{"compound": "SrCu2O3", "space_group": "No. 65", "method": "r²SCAN+U", "calculated density [g/cm3]": 5.50, "formation energy ΔEcp relative to the most competing phases [meV atom⁻¹]": 10}
{"compound": "UTiNb2O10", "space_group": "Fddd", "system": "(001) surface", "method": "HSE06, as a correction to r²SCAN+rVV10", "ionisation energy calculated with HSE06 [eV]": 10.04, "E_vac − EC (HSE06) [eV]": 6.04}
{"compound": "CuIn3P2Te2", "space_group": "P-4m2", "system": "(001) surface", "method": "r²SCAN+rVV10", "specific surface energy [J m⁻²]": 0.42}
{"compound": "NaCa23Sn4O32", "space_group": "Cmmm", "method": "r²SCANh", "average volume per atom [A^3/atom]": 14.3}
{"compound": "Ti2W (01-11) surface", "space_group": "No. 164", "method": "r2SCAN meta-GGA", "vacuum work function [eV]": 4.50}
{"compound": "Ag8Cd3Ge4WTe12Se4 (010) surface", "space_group": "No. 8", "method": "r²SCAN+rVV10", "specific surface energy [J m⁻²]": 0.38}
{"compound": "Sc3Ir4In", "space_group": "No. 166", "method": "r2SCAN meta-GGA", "calculated density [g/cm3]": 12.79, "formation energy ΔEcp relative to the most competing phases [meV atom⁻¹]": 0, "atomization energy per atom [eV atom⁻¹]": 6.30, "N(EF) [per eV per atom]": 0.03}
{"compound": "dysprosium aluminate", "space_group": "No. 62", "method": "r2SCAN meta-GGA", "modulus of rigidity [GPa]": 127, "elastic modulus (E) [GPa]": 317}